Computed values

LaMnNP (P4/nmm), Hf substituting for La, 1 in 8
functional: PBEsol
density of states within about 0.4 eV of the Fermi level: 0.476 states/eV per atom
spin polarisation near the Fermi level: -14.77 %
net spin moment of the cell: 10.32 μB
largest spin moment on one atom: 1.399 μB

Mg3V2O8 (Cmce), Ru substituting for V, 1 in 4
functional: HSE06
lattice constant a: 6.048 Å
lattice constant b: 11.48 Å
lattice constant c: 8.344 Å
mean distance from the doped site to its 4 nearest neighbours: 1.816 Å
change in volume per atom: 1.334 %

LiO$_{2}$Cl (P4$_{2}$/ncm), two-dimensional (2D) nanosheet, 3-layer stack
functional: rev-vdW-DF2
mean electron mass: 0.90 m_e

Au$_{5}$In$_{3}$ (Cmcm)
functional: HSE06
density of states within about 0.4 eV of the Fermi level: 0.286 states/eV per atom